First-principles data

rev-vdW-DF2 run on LaIrGe3 [I4mm], (100) surface, 11.2 Å film (remark: doubtful: it includes the strain energy of another functional's geometry) finished: surface energy = 1.10 J/m2
DFT (PBE) run on titanium aluminide [P6̄m2, no. 187], (112̄0)-oriented surface, d_slab = 8.5 Å (remark: doubtful: it includes the strain energy of another functional's geometry) finished: surface energy = 1.49 J/m2